crystal; space group; method; result
monoclinic KNdO8S2; P21/c, no. 14; r2SCAN shifted to the HSE06 gap; "refractive index n (λ → ∞) 1.65; ε∞ 2.71; n at 589 nm 1.66; Δn(λ → ∞) 0.045; birefringence (λ = 589 nm) 0.048; Abbe number (νd) 72"
triclinic C9H20Cl2N2O5Pt; P-1, no. 2; r2SCAN+rVV10 shifted to the HSE06 gap; "n at 589 nm along the indicatrix axis 44° from the crystallographic c axis 1.71; n at 589 nm along the indicatrix axis 52° from the crystallographic c axis 1.76; principal refractive index at 589 nm (33° from b) 1.77"